Simulation summary

When Mo adatom on freestanding h-BN (monolayer) with a four-atom pore, made by removing one N and its three neighbours, with each of the 6 rim atoms capped by a single H (at the transition state for passing through) is calculated with r2SCAN+rVV10, the deformation energy of the sheet is 1.61 eV.
We ran r2SCAN+rVV10 on lone Bi atom on a substrate-free pristine 1H-WSe$_2$ single layer (at the transition state for passing through) and found that its deformation energy of the sheet is 7.91 eV.
We ran rev-vdW-DF2 on one aluminum atom on an unsupported 1H-phase TaS$_2$ monolayer with one sulfur vacancy on the upper side (at the transition state for passing through) and found that its deformation energy of the sheet is 3.50 eV.
We ran rev-vdW-DF2 on lone Au atom on a substrate-free pristine 1H-NbS$_2$ single layer (at the transition state for passing through) and found that its deformation energy of the sheet is 4.65 eV.
We ran r2SCAN+rVV10 on one Na adatom on a free-standing one-layer h-BN sheet with a single B vacancy whose 3 rim atoms are O in place of the host atoms (at the transition state for passing through) and found that its deformation energy of the sheet is 2.77 eV.
We ran r2SCAN+rVV10 on 1T-ZrS$_2$ monolayer, free-standing, with adjacent upper-face and lower-face S vacancies at minimum separation and one Rh atom (at the transition state for passing through) and found that its deformation energy of the sheet is 1.07 eV.
When one Sn atom on free-standing pristine monolayer h-BN (at the transition state for passing through) is calculated with r2SCAN+rVV10, the deformation energy of the sheet is 14.91 eV.
We ran r2SCAN+rVV10 on atomic He (one atom) on free-standing graphene with a single-ring hexavacancy lined by 6 N atoms in place of its rim carbons (at the transition state for passing through) and found that its deformation energy of the sheet is 0.00 eV and its net spin moment is 0.00 μB.
When a single Ag adatom on free-standing pristine monolayer h-BN under 4% biaxial tensile strain (at the transition state for passing through) is calculated with r2SCAN+rVV10, the deformation energy of the sheet is 10.11 eV.
When single magnesium adatom on a suspended hexagonal SiO$_2$ bilayer without defects (at the transition state for passing through) is calculated with r2SCAN+rVV10, the deformation energy of the sheet is 0.17 eV.
We ran r2SCAN+rVV10 on single chromium adatom on suspended monolayer GaSe without defects (at the transition state for passing through) and found that its deformation energy of the sheet is 1.89 eV.
When one Ag atom on a free-standing 1H-WS$_2$ monolayer with an S tetravacancy, two adjacent sites vacant in both the top and bottom faces (at the transition state for passing through) is calculated with r2SCAN+rVV10, the deformation energy of the sheet is 2.45 eV.
When 1T-ZrS$_2$ monolayer, free-standing, with adjacent upper-face and lower-face S vacancies at minimum separation and one Co atom (at the transition state for passing through) is calculated with r2SCAN+rVV10, the deformation energy of the sheet is 0.33 eV.
We ran r2SCAN+rVV10 on one Li atom on free-standing monolayer 1H-WSe2 with two Se vacancies, one in each face and as close as they can be (at the transition state for passing through) (remark: the path crosses beside the opening) and found that its deformation energy of the sheet is 1.80 eV.
We ran r2SCAN+rVV10 on an Rh adatom on a free-standing 1H-MoS$_2$ monolayer with a single top-side S vacancy, biaxially stretched by 2% (at the transition state for passing through) and found that its deformation energy of the sheet is 4.51 eV.
We ran r2SCAN+rVV10 on single K atom on a suspended 1T-PtSe$_2$ monolayer containing a single Pt vacancy (at the transition state for passing through) (remark: the highest hop lies on one face, not in the crossing) and found that its deformation energy of the sheet is 1.73 eV.
We ran r2SCAN+rVV10 on single Co atom on freestanding pristine monolayer 1T-TiS$_2$ (at the transition state for passing through) and found that its deformation energy of the sheet is 2.10 eV.
We ran r2SCAN+rVV10 on one Kr atom on free-standing graphene with a six-atom hole (one ring) whose 6 rim atoms each carry one H (at the transition state for passing through) and found that its deformation energy of the sheet is 1.29 eV and its net spin moment is 0.00 μB.
When lone K atom on a substrate-free pristine 1H-WSe$_2$ single layer (at the transition state for passing through) is calculated with r2SCAN+rVV10, the deformation energy of the sheet is 6.94 eV.
When In single atom on a free-standing 1H-MoTe$_2$ monolayer with a single O-for-Te substitution in the top Te layer (at the transition state for passing through) is calculated with r2SCAN+rVV10, the deformation energy of the sheet is 4.16 eV.
When one titanium atom on an unsupported 1H-phase MoSe$_2$ monolayer with one selenium vacancy on the upper side (at the transition state for passing through) is calculated with r2SCAN+rVV10, the deformation energy of the sheet is 4.60 eV.
When one Zn atom on free-standing monolayer 1H-MoSe2 with one Se vacancy in the upper face (at the transition state for passing through) is calculated with r2SCAN+rVV10, the deformation energy of the sheet is 4.66 eV.
When single Hf atom on Se-deficient freestanding monolayer 1T-PtSe$_2$, one Se atom removed from the top surface (at the transition state for passing through) is calculated with r2SCAN+rVV10, the deformation energy of the sheet is 1.64 eV.
When single Ir atom on free-standing graphene with a C monovacancy whose 3 edge atoms are substituted by N (at the transition state for passing through) is calculated with r2SCAN+rVV10, the deformation energy of the sheet is 3.02 eV.